Computed values

Compound	Symmetry	Case	Method	Result
CaBiO2Cl	P21/m	(001) surface	HSE06, with the vacuum from r2SCAN+rVV10	HSE06 depth of the valence band maximum below the vacuum level 7.04 eV; electron affinity χ calculated with HSE06 2.44 eV
AgCuAl2Te4	I-42m	(001) surface	HSE06, with the vacuum from r2SCAN+rVV10	HSE06 depth of the valence band maximum below the vacuum level 5.75 eV; hybrid-functional (HSE06) electron affinity at the most stable facet 4.10 eV
Pb2TlO2Br (010) surface	Cmcm	-	HSE06, with the vacuum from r2SCAN+rVV10	HSE06 depth of the valence band maximum below the vacuum level 4.97 eV; hybrid-functional (HSE06) electron affinity at the most stable facet 2.09 eV
cadmium thiogallate (100) surface	P-42m	-	HSE06, with the vacuum from r2SCAN+rVV10	HSE06 depth of the valence band maximum below the vacuum level 7.97 eV; hybrid-functional (HSE06) electron affinity at the most stable facet 4.97 eV
Tl3SbO3 (0001) surface	P-3	-	HSE06, with the vacuum from r2SCAN+rVV10	HSE06 depth of the valence band maximum below the vacuum level 4.14 eV; hybrid-functional (HSE06) electron affinity at the most stable facet 2.65 eV
BiICl2 (001) surface	C2/m	against: InP	HSE06, with the vacuum from r2SCAN+rVV10	HSE06 depth of the valence band maximum below the vacuum level 7.36 eV; electron affinity χ calculated with HSE06 4.09 eV
Li4TiS4	I222	(001) surface	HSE06, with the vacuum from r2SCAN+rVV10	HSE06 depth of the valence band maximum below the vacuum level 7.93 eV; hybrid-functional (HSE06) electron affinity at the most stable facet 5.87 eV
Nb2LiKO6 (100) surface	P4mm	-	HSE06, with the vacuum from r2SCAN+rVV10	HSE06 depth of the valence band maximum below the vacuum level 5.19 eV; hybrid-functional (HSE06) electron affinity at the most stable facet 1.95 eV